First-principles data

compound & system & functional & result \\
\hline
Mn$_2$SSe$_2$ & two-dimensional structure, parallel bilayer, Se-on-S stacking & SOGGA & DOS near E$_F$ (about ±0.2 eV) 0.449 states/eV per atom; spin polarisation near the Fermi level 29.45 %; largest atomic spin magnetic moment 3.735 Bohr magnetons \\
CoSe & sheet, two layers, parallel, Se over Se & optB86b-vdW & DOS near E$_F$ (about ±0.2 eV) 0.931 states/eV per atom \\